With GGA-PBEsol, we obtain for Mg3ZnSe4 (R-3m) a hole conductivity effective mass (directional harmonic mean) of 0.552 m_0, a Hill shear modulus of 41.07 GPa, a Young's modulus (Voigt–Reuss–Hill average) of 102.8 GPa, a C11 of 124.2 GPa and a C12 of 43.50 GPa.

Calculations on SnSiO4 (I-4) (on the lattice of GeSiO4) with r²SCAN (remark: doubtful) yield a hole conductivity effective mass (directional harmonic mean) of 3.402 m_0.

With GLLB-SC, we obtain for NaLiTaNbO6 (R3) a hole conductivity effective mass (directional harmonic mean) of 4.327 m_0.

With GGA-PBEsol, we obtain for scandium sesquioxide (C2/m) (-3.6% uniaxial strain along [001], other dimensions held) a hole conductivity effective mass (directional harmonic mean) of 2.236 m_0, an energy relative to the unstrained structure of 14.16 meV atom⁻¹ and a uniaxial stress (tension positive) of -10.46 GPa.